When the system Ga₄As₃Sb is calculated with HSE with spin-orbit coupling, exact exchange interpolated by composition, the height of the lowest X or L valley is 0.409 eV.
We ran r2SCAN on RhAcSb(101̄1) (space group P6̄m2) and found that its surface energy is 0.8 J/m².
We ran r²SCAN+rVV10 on Al₅SrCsGe (space group P4/nmm) and found that its magnetic moment is 0.0 μB per atom.
When the (110) surface of La2AgIn (space group Fm-3m) is calculated with PBE, the work function is 3.2 eV.
When BP doped to 10^19.6 cm⁻³ with silicon, grown at 1100 °C in 10^−1 bar of hydrogen with the anion chemical potential a fraction 0 of the way from the anion-poor to the anion-rich limit, and subsequently annealed at 700 °C is calculated with HSE (25% exact exchange, 33% in cubic BN) defect energies in mass action (remark: in holes, at the solubility limit), the log10 of the doping limit per cm³ is 18.62.
We ran VASP (PBEsol with hybrid band edges) on CdTe–MgTe alloy (8% MgTe) doped with P to 10^17 cm⁻³ and grown at 750 °C at anion share 0.65 and found that its log10 of the holes per cm³ is 16.90, its acceptor level is 0.0811 eV and its supersaturation is -0.148 eV.
We ran PBEsol Born-Oppenheimer dynamics on thallium ejected from its lattice site in InSb under an applied strain of −2.5% and found that its displacement threshold is 6.26 eV.
When NaLuO2 (space group R-3m) is calculated with r2SCAN, the volume is 13 Å³ per atom.
When the (110) surface of AgAuCd2 (space group Fm-3m) is calculated with PBE, the surface energy is 0.6 J/m².
We ran r2SCAN on Ni₄AcCa (space group F4̄3m) and found that its computed band gap is 0.0 eV.
We ran VASP (PBEsol) on ZnO doped to 10^16 cm⁻³ with lithium, grown at 1300 °C in 10^0 bar of hydrogen with the anion chemical potential a fraction 1 of the way from the anion-poor to the anion-rich limit, and subsequently annealed at 800 °C (remark: hydrogen from H2 or its compound with the anion, whichever gives it the lower chemical potential; an upper limit) and found that its log10 of the compensating charge per cm³ is 12.
We ran our DFT code (r²SCAN) on 10^17.3 cm⁻³ As-doped ZnTe from growth at 800 °C and anion share 0.5 (remark: an upper limit) and found that its log10 of the compensating charge per cm³ is 12.